{"formula": "amorphous In-Ga-Zn oxide (In:Ga:Zn = 2:1:3)", "case": "O atom (neighbours Zn at 1.89 Å (which has 3 O), Zn at 1.89 Å (4 O), In at 2.00 Å (5 O); 2.52 Å from the defect) at an O vacancy holding one H (charge -1; as H on metal; the missing O was bonded to 2 In and 2 Zn; nearest metals Zn at 1.7 Å, In at 1.8 Å, Zn at 2.0 Å, In at 2.4 Å and In at 3.5 Å)", "xc": "r2SCAN ΔSCF", "remark": "not checked against measurements; a learned potential made the glass; it may ionize in a larger cell; metals trap two of the electrons, and in HSE06 such forms are almost never as stable as charge +1; without the cell's charged background, about 0.2 eV higher per unit of positive charge", "O 1s core-level binding energy shift relative to the O average in the defect-free film [eV]": -0.53}
{"formula": "4H-SiC", "case": "pair made of a Ti dopant on a Si site and a Be dopant on a Si site, 4H polytype, charge -2, on the Si site with 4 C at 1.89 to 1.90 Å and the Si site with 4 C at 1.88 to 1.89 Å, atom: Be with 4 C at 1.88 to 1.92 Å, part of the defect", "xc": "PBEsol ΔSCF on r2SCAN geometries", "remark": "such values missed their lab check, which had only other elements", "Be 1s binding energy minus that of beryllium substituting for silicon in charge state -2 [eV]": 0.16}
{"formula": "reaction C₂H₂* → 2 CH* on Si-terminated Mo₃Si(110) precovered with 11.8 N per nm²", "case": "A = 1.35 nm²", "xc": "optB88-vdW//rev-vdW-DF2", "remark": "the same calculation in rev-vdW-DF2 missed its lab check on clean surfaces' barriers; the layer has a lower arrangement that the search missed; the surface itself rearranges; the layer rearranges into a lower form than its reference; may include a further rebuilding of the surface", "change in apparent activation energy relative to the clean surface, both measured from the gas phase [eV]": 0.29}
{"formula": "ZnO", "case": "pair made of an Al dopant on a Zn site and an Ag dopant on a Zn site, q = 0", "xc": "r2SCAN", "remark": "such values missed their lab check", "O 1s XPS binding energy shift from the pristine host (initial-state approximation, one atom 1.2 Å away from the defect center) [eV]": -0.20, "O 1s XPS binding energy shift from the pristine host (initial-state approximation, one atom 2.4 Å away from the defect center) [eV]": 0.43, "O 1s XPS binding energy shift from the pristine host (initial-state approximation, one atom 2.5 Å away from the defect center) [eV]": 0.42, "initial-state O 1s ΔBE referenced to the defect-free host (1 atom, distance to defect center 2.8 Å, algebraic minimum over 2 nonequivalent sites at that distance) [eV]": -0.58, "O 1s BE shift vs. defect-free bulk in the initial-state approximation (single atom 2.8 Å from the defect centre, higher-valued of 2 environments at this distance) [eV]": -0.49, "O 1s XPS binding energy shift from the pristine host (initial-state approximation, one atom 3.3 Å away from the defect center) [eV]": 0.37}